Simulation summary

crystal  system  functional  remark  result
the reaction CH3CCH* → CH2CCH* + H* on Mo(110)  -  harmonic transition-state theory on rev-vdW-DF2  this method missed its lab check on barriers  log10 of the forward rate constant in s⁻¹ (200 °C) 7.2; log10 of the forward rate constant in s⁻¹ (300 °C) 8.2; log10 of the forward rate constant in s⁻¹ (400 °C) 8.9; log10 of the backward rate constant in s⁻¹ (300 °C, per site at unit coverages) 8.3; log10 of the reaction probability per collision from the gas (300 °C) 0.0
reaction Ru(Me-amd)2* + O* → Ru(CH3NC(CH2)NCH3)(Me-amd)* + OH* on Ru(10-11)  Me-amd: N,N'-dimethylacetamidinate  harmonic transition-state theory on rev-vdW-DF2  this method missed its lab check on barriers; a lower path, on which other bonds change too, may exist  log10 of the forward rate constant in s⁻¹ (200 °C, per site at unit coverages) -0.7; log10 of the forward rate constant in s⁻¹ (300 °C, per site at unit coverages) 1.8; log10 of the forward rate constant in s⁻¹ (400 °C, per site at unit coverages) 3.6; log10 of the backward rate constant in s⁻¹ (300 °C, per site at unit coverages) 2.6